| formula | space group | method | temperature coefficient of resistance (TCR) at room temperature [% per K] | specific electrical resistance at 77 K [micro-ohm cm] | resistivity of a 8 nm nanowire along the most favorable of the three axes at room temperature [micro-ohm cm] | current-weighted MFP at room temperature [nm] | Drude lifetime τD at room temperature [fs] | κel at room temperature from the Wiedemann–Franz relation [W/(m·K)] |
|---|---|---|---|---|---|---|---|---|
| LaRhAl4Si2 | P4/mmm | DFT-r2SCAN | 0.38 | 4.6 | 51 | 7.1 | 9.8 | 21 |
| Ni3Ge2 | Pmma | DFT-r2SCAN | 0.36 | 4.4 | 25 | 5.7 | 11 | 30 |